DFT results

According to DFT (r2SCAN), the (111) surface of La2W2O9 (space group Pbcn) has a surface energy per unit area of 0.85 J/m2. According to r2SCAN+rVV10, a (110)-oriented surface of bytízite (Cu3SbSe3) (remark: perhaps lowered by a distortion) has a surface energy per unit area of 0.43 J/m2.